First-principles data

Compound	Symmetry	System	Method	Result	measured
In5PAs2Sb2	Imm2	(100) surface, 8.8 Å film	HISS+SOC	theoretical electronic band gap 1.64 eV	-
MnFe6Co	I4/mmm	neutral Fe vacancy (next to 2 Co, 4 Fe and 2 Mn), 32-atom cell, from the pure elements	DFT (PBEsol)	defect formation enthalpy ΔHf 2.41 eV	-
IrRb2ClBr5	I4mm	-	DFT (PBEsol)	total magnetic moment per atom 0.11 μB per atom	-
RhIrTi4	P4/mmm	neutral Rh-on-Ir antisite defect (RhIr), 24-atom supercell	rSCAN	average DOS within approximately ±0.4 eV of the Fermi level 0.546 states/eV per atom	-
Y2SiSe	R-3m	(11-20) slab, slab thickness = 8.1 Å	HSE06 hybrid DFT	work function 3.78 eV	-
In2Ge2O7	Fd-3m	-	B3LYP	theoretical maximum bandgap in the neighbourhood of the Fermi energy 3.136 eV; theoretical electronic gap between occupied and empty levels 3.136 eV	In2Ge2O7 (C2/m): band gap = 4.43 eV
BiAuCa	Cmc21	Cd substitutional on Au (CdAu), substituted fraction x = 1/8	HSE06 hybrid DFT	average DOS within approximately ±0.4 eV of the Fermi level 0.254 states/eV per atom	-
Cs2Te3	Immm	-	r2SCAN meta-GGA	theoretical electronic band gap 0.88 eV	-